| Formula | Space group | System | experiment | Functional | Lattice constant a [Å] | Lattice constant c [Å] | Density [g/cm³] | Mean distance to the nearest neighbour [Å] | Shortest distance from Al to its first shell of neighbours [Å] | Longest distance from Al to its first shell of neighbours [Å] |
|---|---|---|---|---|---|---|---|---|---|---|
| hexagonal Al2CO | #187 | at p = 6 GPa | Al2CO (wurtzite, P63mc) at ambient pressure: density 3.09 g/cm³ (X-ray density) | GGA-PBEsol | 3.413 | 4.034 | 3.345 | 1.971 | 1.971 | 2.017 |